Simulation summary

Q: What does DFT (r2SCAN) give for GeHf₆ [Cm] (NM calculation)?
A: The density is 12.82 g/cm³, the cohesive energy is 6.22 eV/atom and the states at Fermi level is 0.59 per eV per atom.

Task: estimate the DFT (r2SCAN) result for La4Mn3CuSi4B12 [C222].
Answer: density 5.25 g/cm³, energy above competing phases 41 meV/atom, cohesive energy 5.69 eV/atom and states at Fermi level 0.17 per eV per atom

Q: What does hybrid DFT (HSE06) give for MgN₃Re [P2₁]?
A: The computed band gap is 2.77 eV.

Task: estimate the DFT (r2SCAN) result for Sc2BeC2 [I4/mmm].
Answer: computed band gap 0.00 eV

Experimentally, LiBO2 (phase not stated) has a density of 2.18 g/cm³ (298 K, monoclinic).
Task: estimate the DFT (r2SCAN) result for LiBO2 [I-42d].
Answer: density 2.90 g/cm³, energy above competing phases -25 meV/atom and cohesive energy 5.92 eV/atom

Task: estimate the r²SCAN+rVV10 result for Rh2WO7 [Pmm2] (remark: the magnetic order is undecided).
Answer: largest atomic moment 0.31 μB, magnetisation 0.00 T, size of the spin polarisation at Fermi level 0.00 % and lead of parallel spins over the best other order -3 meV per magnetic atom

Task: estimate the hybrid DFT (HSE06) result for NaO₃Ru [Pnma].
Answer: computed least direct gap 1.41 eV

Q: What does r²SCAN+rVV10 give for Ge₂P₄Si [I-42m]?
A: The volume is 19.9 Å³ per atom.